First-principles data

[DFT-HSE06] orthorhombic TiLa2O5 (Cmc21): theoretical minimum direct energy gap = 4.79 eV, theoretical energy gap including spin-orbit interaction = 4.68 eV
[r2SCAN+rVV10] monoclinic GaIn2Te4Br (C2): theoretical minimum direct energy gap = 1.43 eV
[DFT-HSE06] trirutile-type MgBi2O6: theoretical minimum direct energy gap = 1.04 eV; vs measured: band gap 1.8 eV (approximate, n-type conducting)
[r2SCAN+U] Mn2O(AsO4) (C2/c): theoretical minimum direct energy gap = 0.86 eV
[r2SCAN+rVV10] orthorhombic ZrHPO4F2 (Pma2): theoretical minimum direct energy gap = 4.97 eV
[DFT-r2SCAN] triclinic MnCaSiO4F (P-1): theoretical minimum direct energy gap = 1.05 eV
[DFT-r2SCAN] orthorhombic GaBa2Se3 (Cmce): theoretical minimum direct energy gap = 2.42 eV
[r2SCAN+rVV10] tetragonal SnBa2SiAs4 (I-42m): theoretical minimum direct energy gap = 0.83 eV
[DFT-HSE06] Pt2TiO6 (Cmmm): theoretical minimum direct energy gap = 1.00 eV, theoretical energy gap including spin-orbit interaction = 1.08 eV, density = 9.31 g/cm3, energy relative to competing phases = 23 meV per atom
[DFT-r2SCAN] monoclinic WAlLa2N5 (P21/c): theoretical minimum direct energy gap = 2.33 eV
[DFT-r2SCAN] monoclinic MgSiO3 (C2/m): theoretical minimum direct energy gap = 5.80 eV; vs measured: MgSiO3 (enstatite, Pbca): band gap 8.8 eV (300 K, normal-incidence specular reflectance)
[DFT-r2SCAN] CuGa3O6 (P2/c): theoretical minimum direct energy gap = 0.80 eV
[DFT-HSE06] monoclinic Sr2O4 (Cm): theoretical minimum direct energy gap = 4.86 eV, theoretical energy gap including spin-orbit interaction = 4.69 eV
[r2SCAN+U+rVV10] orthorhombic VSnF4 (Pna21): theoretical minimum direct energy gap = 0.68 eV
[DFT-HSE06] tetragonal CoKO2 (I-42d): theoretical minimum direct energy gap = 2.81 eV, density = 3.59 g/cm3, energy relative to competing phases = 16 meV per atom; vs measured: CoKO2 (tetragonal, P4/nmm): density 3.65 g/cm³ (powder, directly measured, not X-ray density)
[r2SCAN+rVV10] monoclinic ScAuMgSiS4 (P21/c): theoretical minimum direct energy gap = 1.33 eV